DFT results

With r²SCAN, we obtain for Ag2SnSiS4 (space group Pmn21) a high-frequency dielectric constant of 7.19, an ionic permittivity of 9.01, a refractive index (RI) of 2.68, a birefringence of 0.436, a R (below Eg) of 0.209 and an electronic dipole polarizability of 29.3 Å³ per formula unit.

With HSE06, we obtain for rock salt CdS (space group Fm-3m, #225) a high-frequency dielectric constant of 7.39, a refractive index (RI) of 2.72, a birefringence of 0.000, a R (below Eg) of 0.214 and an electronic dipole polarizability of 6.59 Å³ per formula unit. In experiments on CdS (P63mc), the size of the birefringence is 0.017 (single crystal, at 1400 nm). In experiments on CdS (greenockite, P63mc), the refractive index is 2.5. In experiments on CdS (wurtzite, P63mc), the electronic permittivity is 5.32 (298 K).

Calculations on Sr2TiSnO6 (space group C2/m, #12) with HSE06 yield a high-frequency dielectric constant of 4.26, a refractive index (RI) of 2.06, a birefringence of 0.011, a R (below Eg) of 0.120 and an electronic dipole polarizability of 15.6 Å³ per formula unit.

Calculations on MoSeS (space group P-3m1, #164) with r2SCAN and r2SCAN+rVV10 yield a high-frequency dielectric constant of 12.4, an ionic permittivity of 0.23, a refractive index (RI) of 3.52, a birefringence of 1.433, a R (below Eg) of 0.311 and an electronic dipole polarizability of 11.0 Å³ per formula unit.

With HSE06, we obtain for InTaO3 (space group C2/m, #12) a high-frequency dielectric constant of 5.05, a refractive index (RI) of 2.25, a birefringence of 0.198, a R (below Eg) of 0.148 and an electronic dipole polarizability of 11.7 Å³ per formula unit.

Calculations on MnUO4 (space group Imma, #74) with HSE06 yield a high-frequency dielectric constant of 5.05, a refractive index (RI) of 2.25, a birefringence of 0.278, a R (below Eg) of 0.147 and an electronic dipole polarizability of 10.7 Å³ per formula unit.

Calculations on Al2SbAs (space group P-4m2) with HSE06 yield a high-frequency dielectric constant of 9.21, a refractive index (RI) of 3.03, a birefringence of 0.030, a R (below Eg) of 0.254 and an electronic dipole polarizability of 18.1 Å³ per formula unit.

Calculations on Ba5Ti2N6 (space group P-1, #2) with r²SCAN yield a high-frequency dielectric constant of 6.54, an ionic permittivity of 15.3, a refractive index (RI) of 2.56, a birefringence of 0.096, a R (below Eg) of 0.192 and an electronic dipole polarizability of 40.5 Å³ per formula unit.